{"compound": "amorphous In-Ga-Zn oxide (In:Ga:Zn = 2:1:3)", "system": "O atom (bonded to 2 In and 1 Zn; 3.06 Å from the defect) at an O vacancy holding one H (charge -1; as H on metal; the missing O was bonded to 1 In and 2 Zn; nearest metals Zn at 1.2 Å, In at 1.8 Å, Zn at 2.0 Å, Zn at 3.2 Å and Zn at 3.3 Å)", "method": "DFT-r2SCAN", "remark": "not checked against measurements; a learned potential made the glass; it may ionize in a larger cell; metals trap two of the electrons, and in HSE06 such forms are almost never as stable as charge +1; without the cell's charged background, about 0.2 eV higher per unit of positive charge; with the core hole its sign may differ", "initial-state O 1s binding-energy shift (relative to its element's mean in the defect-free film) [eV]": -0.91, "initial-state O 1s binding-energy shift (relative to the same atom without the defect) [eV]": -0.16}
{"compound": "SiH3SiHSiH3 on Si-terminated C54 TiSi2(111) with preadsorbed N(CH3)2 (3.7 nm⁻²)", "system": "lateral cell area: 1.36 nm²", "method": "optB88-vdW//rev-vdW-DF2", "remark": "the same calculation in rev-vdW-DF2 missed its lab check on clean surfaces; the surface itself rearranges; the layer rearranges into a higher form than its reference, and a lower one may exist", "formation energy (against SiH4(g) and H2(g)) [eV]": 0.07, "change in adsorption energy from the clean surface (positive if weaker) [eV]": 0.77}
{"compound": "Ti interstitial in a-AlN", "system": "q = +1, EF = Eg/2 above the VBM, average of the lowest-energy sites of all cells", "method": "DFT-r2SCAN", "remark": "not checked against measurements; a learned potential made the glass; an electronic state is unsure", "solution energy (against bulk Ti) [eV]": 0.26, "solution energy (against a free Ti atom) [eV]": -4.38}
{"compound": "GaSb (gallium(III) antimonide)", "space_group": "F-43m, No. 216", "system": "[211] tensile deformation with full transverse and shear relaxation", "method": "DFT-PBEsol", "true tensile stress (at 15% tensile strain) [GPa]": 8.81, "true tensile stress (at 17.5% tensile strain) [GPa]": 9.40, "true tensile stress (at 20% tensile strain) [GPa]": 9.57, "true tensile stress (at 22.5% tensile strain) [GPa]": 9.48, "true tensile stress (at 25% tensile strain) [GPa]": 9.08}
{"compound": "Al8As7Sb", "space_group": "F-43m, No. 216", "system": "Zn-for-Al substitution (Zn_Al), ordered-alloy host, Wyckoff position 16e, coordinated by 3 As and 1 Sb (mean bond length 2.49 Å)", "method": "DFT-r2SCAN", "distance from the Zn atom to its nearest neighbour, As (charge 0) [Å]": 2.40, "displacement of the Zn atom from the lattice site (charge 0) [Å]": 0.17}
{"compound": "cubic zinc-blende ZnO with 16.7% of the cations substituted by Li and 16.7% by Y", "system": "σ = 0, single SQS configuration, Zn32Li8Y8O48", "method": "r²SCAN+rVV10", "remark": "not checked against measurements", "energy relative to the wurtzite phase [meV per formula unit]": 40.1}
{"compound": "ZnInGaO4", "space_group": "R3m", "system": "Ir on Zn's site, ordered model, charge +3, no free-carrier scattering, 1e20 defects/cm³, averaged over directions", "method": "HSE06 (partly with r²SCAN force constants) + T-matrix and Boltzmann transport", "remark": "the same calculation in r2SCAN missed its lab check on dopants that give free carriers; the defect's scattering is probably a little low; the real, disordered material conducts heat much less well", "lattice thermal conductivity at 200 K [W/(m K)]": 25.0, "lattice thermal conductivity at 400 K [W/(m K)]": 12.5, "lattice thermal conductivity at 600 K [W/(m K)]": 8.53}
{"compound": "AlOs", "space_group": "Pm-3m, No. 221", "system": "Sb dissolved, element-rich limits at μi = μi(pure element) or where a vacancy formation energy reaches zero, other compounds neglected", "method": "optB86b-vdW on r²SCAN geometries", "remark": "the same calculation in r2SCAN missed its lab check; this route is in doubt", "equilibrium activation energy of diffusion by Os vacancies, from its most stable site (Os-rich) [eV]": 4.71, "equilibrium activation energy of diffusion by Al vacancies, from its most stable site (Os-rich) [eV]": 5.54, "equilibrium activation energy of diffusion by Os vacancies, from its most stable site (Al-rich) [eV]": 3.38, "equilibrium activation energy of diffusion by Al vacancies, from its most stable site (Al-rich) [eV]": 7.15}
{"compound": "polar orthorhombic Hf0.5Zr0.5O2 (space group Pca2_1) with 6.25% of the cations replaced by La and 6.25% by P", "system": "σ = 0, single SQS configuration, Hf14Zr14La2P2O64", "method": "r²SCAN+rVV10", "remark": "the polar phase is strongly distorted; a more distorted form of the stress-free polar phase is lower", "mean polar displacement of the anions from their fluorite sites [Å]": 0.184}
{"compound": "monoclinic hafnium(IV) oxide", "system": "Si-W pair (Si_Hf–W_Hf), charge +1, spin 1/2, about C1 symmetry, nucleus: W with 7 O at 1.91 to 2.22 Å, part of the defect and with the most spin", "method": "r²SCAN on HSE06 geometries", "remark": "transition-metal guests' couplings missed their lab check; the orbital term is left out, and may be large; the isotropic part lacks core polarization; in a test radical the isotropic part was over 25% off the all-electron value", "axial ¹⁸³W hyperfine coupling b (A∥ = a + 2b) [MHz]": -30.4}
{"compound": "zircon (ZrSiO4)", "system": "La-N pair (La_Zr–N_O), charge +1, spin 1/2, about C1 symmetry, nucleus: Zr with 8 O at 2.08 to 2.33 Å, 4.25 Å from the atom with the most spin", "method": "DFT-HSE06", "remark": "a lower, rearranged state exists; the isotropic part is numerically unsure by about 3 MHz; the isotropic part lacks core polarization", "isotropic ⁹¹Zr hyperfine coupling a [MHz]": -11.1}
{"compound": "GaAs (gallium monoarsenide)", "system": "Si-vacancy pair (Si_As–V_As), charge -1, spin 1/2, about C1 symmetry, nucleus: Ga with 3 As at 2.48 to 2.49 Å, with the most spin", "method": "DFT-HSE06", "remark": "this charge is never the stable one; the isotropic part lacks core polarization", "isotropic ⁶⁹Ga hyperfine coupling a [MHz]": 2132, "axial ⁶⁹Ga hyperfine coupling b (A∥ = a + 2b) [MHz]": 69.8}
{"compound": "reactant complex of the gas-phase abstraction Ir(MeCp)(chd) + F → Ir(cyclo[C(CH2)CHCHCHCH])(chd) + HF", "system": "doublet; chd: 1,3-cyclohexadiene", "method": "PBE0-D3(BJ)//ωB97X-D3(BJ)", "remark": "not checked against measurements", "enthalpy at 298 K relative to the separated reactants [kJ/mol]": -179.5}
{"compound": "surface-hydroxylated bixbyite-structured In2O3(111) bearing 3.4 bridge-bonded OH per nm²", "system": "surface O atom (bonded to Mo of the adsorbate; 3.5 Å above the adsorbate-free surface's top heavy atom) beside reacted MoF6 (split into F5MoO (with O from the slab, on In) and F (on In)), surface concentration Γ = 0.56 nm⁻²", "method": "r²SCAN ΔSCF on r²SCAN+rVV10 geometries", "remark": "its lab check passed, but had no case like this; other products may be lower", "initial-state part of the O 1s shift (relative to the substrate's own line) [eV]": 2.47}
{"compound": "Ru(0001) (clean)", "system": "band of the C-H stretch of CH3 bonded to N (the 2nd highest in wavenumber of 3 such; one mode per cell) at the reacting site after the step SiMe3* → SiMe2* + Me* (earlier: SiMe3(NMe2) dissociates at its bond to NMe2), A_cell = 1.0 nm²", "method": "DFT-PBEsol", "remark": "not checked against measurements; the product may have lower forms", "infrared intensity (per cell, field normal to the surface) [km/mol]": 0.2}
{"compound": "CH2* → CH* + H*, Al/Cu-terminated θ-CuAl2(101)", "method": "rev-vdW-DF2", "remark": "this method missed its lab check", "activation barrier from the adsorbed reactant [eV]": 1.15}
{"compound": "PtAl2 (platinum dialuminide)", "space_group": "Fm-3m, No. 225", "system": "La-for-Pt substitution (La_Pt)", "method": "DFT-r2SCAN", "remark": "not checked against measurements", "solution energy (against bulk La and bulk Pt) [eV]": 3.71}
{"compound": "the reaction Ni(CH2CHCH2)2* → Ni(CH2CHCH2)* + CH2CHCH2* on Ni/Si-terminated NiSi(111) precovered with 7.8 Ni per nm²", "system": "1.16 nm² cell", "method": "rev-vdW-DF2", "remark": "this method missed its lab check on clean surfaces' barriers; the barrier may be far too high, as the path may not begin at the reactant's lowest pose; it binds differently on the clean surface", "energy of the transition state less that on the clean surface, both relative to the gas [eV]": -0.89}
{"compound": "vacancy-compensated Zn-doped Pca2₁ ZrO2, Zn on 3.12% of cation sites and vacancies on 1.56% of O sites", "system": "film orientation (001), -2% biaxial strain, single quasi-random Zr31ZnO63 supercell, lowest unconstrained path located for switching 32 formula units", "method": "r²SCAN+rVV10", "remark": "not checked against measurements; the path passes a structure below both polar states", "switching barrier [meV per formula unit]": 25.4}
{"compound": "monoclinic zirconium(IV) oxide", "system": "Pt-for-Zr substitution (Pt_Zr), total magnetization (μB): 0 for q = -2, 1 for q = -3", "method": "HISS", "remark": "one charge is never the lowest (negative U)", "mass-weighted displacement ΔQ between the charge states (-2/-3) [amu^½ Å]": 2.49, "largest displacement of an atom between the charge states (-2/-3) [Å]": 0.32}
{"compound": "bare Mo(110)", "system": "band of the rock of CH3 bonded to N (mixed with the wag of CH2 bonded to two Mo and N; 2 modes per cell) at the reacting site after the step NMe2* → MeN=CH2* + H* (earlier: NMe2 is adsorbed alone), 1.1 nm² cell", "method": "r²SCAN+rVV10", "remark": "not checked against measurements; the product may have lower forms", "infrared intensity (per cell, field normal to the surface) [km/mol]": 1.0}
{"compound": "α-cristobalite SiO2(101) surface with 4.9 single silanol groups/nm²", "system": "reaction Ta-O-H* + ZnEt2 → Ta-O-ZnEt* + C2H6 (next cycle's ligand exchange; following O-H* + TaCl5 → O-TaCl4* + HCl and then O-TaCl4* + H2O → O-TaCl3(OH)* + HCl and then O-TaCl3(OH)* + H2O → O-TaCl2(OH)2* + HCl and then O-TaCl2(OH)2* + H2O → O-TaCl(OH)3* + HCl and then O-TaCl(OH)3* + H2O → O-Ta(OH)4* + HCl; the grafted Ta is bonded to one O and one OH of the surface), lateral cell size 1.63 nm²", "method": "HSE06-D3(BJ)//r²SCAN+rVV10 with a ωB97M-V cluster correction", "remark": "not checked against measurements", "adsorption energy before reaction (negative if bound) [eV]": -0.76, "reaction energy (from the separated reactants to the separated products) [eV]": -1.73, "reaction energy (from the separated reactants to the adsorbed products, before desorption) [eV]": -1.86, "desorption energy of the gaseous product [eV]": 0.14}
{"compound": "Mo3Si (trimolybdenum silicide)", "space_group": "Pm-3n, No. 223", "system": "Pt-for-Si substitution (Pt_Si)", "method": "DFT-r2SCAN", "Bader charge of Pt [e]": -1.43, "magnetic moment of Pt [μB]": 0, "relaxation volume [Å³]": 4.2, "shortest Pt-Mo distance [Å]": 2.76}
{"compound": "gas-phase dissociation Si(OMe)3(acac)⁻ → Si(OMe)3 + acac⁻", "system": "acac: acetylacetonato", "method": "ωB97M-V//ωB97X-D3(BJ)", "remark": "not checked against measurements", "dissociation energy at 0 K [eV]": 2.57}